| crystal | symmetry | case | theory | remark | equilibrium activation energy of diffusion by vacancies, from its most stable site [eV] |
|---|---|---|---|---|---|
| Os | P63/mmc | Fe impurity | r²SCAN | this method missed its lab check on differences between solutes | 6.04 |
| Cu | Fm-3m | Ca impurity | RPBE on r2SCAN geometries | the same calculation in r2SCAN missed its lab check on differences between solutes | 1.10 |